The reaction O-H* + Ru(EtCp)(NC4H4) → O-Ru(EtCp)* + pyrrole (Ru(EtCp)(NC4H4) = (ethylcyclopentadienyl)(pyrrolyl)ruthenium) at a full inhibitor layer of bis(dimethylamino)dimethylsilane (bound by SiMe2(NMe2)2 + H* → SiC4H12N* + C2H7N; 0.7 per nm²) on methylated amorphous SiO$_{2}$ with 2.8 × 10¹⁴ Si-CH$_{3}$/cm² and 1.4 × 10¹⁴ OH/cm² (SiOCH model) (1.45 nm² surface unit cell) was studied in rev-vdW-DF2//r2SCAN+rVV10 (remark: not checked against measurements; from a constrained structure, not a true saddle; one patch of a glass that a learned potential made; the slab may have a lower form; the true top may be higher), where its saddle-point energy relative to the isolated reactants equals 0.59 eV, its activation barrier relative to the adsorbed state equals 1.23 eV and its ΔE‡ shift of the TS level by the inhibitor (inhibited − uninhibited, best site on each) equals 0.43 eV.
Within optB88-vdW//r2SCAN+rVV10, the reaction [C6H6N]* + Ru(tmm)(CO)3 → [C6H6N]Ru(tmm)(CO)2* + CO (Ru(tmm)(CO)3 = tricarbonyl(trimethylenemethane)ruthenium) at a full inhibitor layer of aniline (bound by aniline + OH* → C6H6N* + H2O; 4.5 per nm²), less one molecule per cell, on non-crystalline Al$_{2}$O$_{3}$ with 7.2 surface OH groups per square nanometer (1.11 nm² surface unit cell) (remark: not checked against measurements; an unconfirmed saddle; one patch of a glass that a learned potential made; the slab has a lower form) is found to have a saddle-point energy relative to the isolated reactants of 0.97 eV and an activation barrier relative to the adsorbed state of 1.64 eV.
The reaction Hf(NMe2)4 → C8H23HfN4* + H* (by C-H scission; Hf(NMe2)4 = tetrakis(dimethylamido)hafnium) at a full inhibitor layer of hexanethiol (bound by HexSH → C6H13S* + ½ H2; 6.1 per nm²) on pristine W(110) (1.48 nm² surface unit cell) was studied in r2SCAN+rVV10 (remark: not checked against measurements; from a constrained structure, not a true saddle; the inhibitors move aside, over an unknown barrier), where its saddle-point energy relative to the isolated reactants equals 9.74 eV, its activation barrier relative to the adsorbed state equals 10.18 eV and its ΔE‡ shift of the TS level by the inhibitor (inhibited − uninhibited, best site on each) equals 13.36 eV.
The reaction Ru(EtCp)2 → C14H17Ru* + H* (by C-H scission; Ru(EtCp)2 = bis(ethylcyclopentadienyl)ruthenium) at a full inhibitor layer of pyridine (bound by pyridine → pyridine*; 2.5 per nm²), less one molecule per cell, on pristine Ru(0001) (1.57 nm² surface unit cell) was studied in rev-vdW-DF2//r2SCAN+rVV10 (remark: not checked against measurements), where its saddle-point energy relative to the isolated reactants equals 0.28 eV, its activation barrier relative to the adsorbed state equals 1.34 eV, its ΔE‡ shift of the TS level by the inhibitor (inhibited − uninhibited, best site on each) equals 2.12 eV and its energy change of reaction from isolated reactants to adsorbed products equals -0.12 eV.
Within optB88-vdW//r2SCAN+rVV10, the reaction [C5H7O2]* + Ru(PhEt)(Et-chd) → [C5H7O2]Ru(PhEt)* + Et-chd (Ru(PhEt)(Et-chd) = (1-ethyl-1,4-cyclohexadiene)(ethylbenzene)ruthenium) at a full inhibitor layer of acetylacetone (enol) (bound by Hacac + NH2* → C5H7O2* + NH3; 3.4 per nm²) on amorphous Si3N4 with 4.3 NH2 and 4.3 NH per nm² (1.16 nm² cell) (remark: not checked against measurements; from a constrained structure, not a true saddle; its edge-sharing tetrahedra may be unusually reactive; one patch of a glass that a learned potential made; the products lie above the transition state; the slab has a lower form) is found to have a saddle-point energy relative to the isolated reactants of 0.97 eV.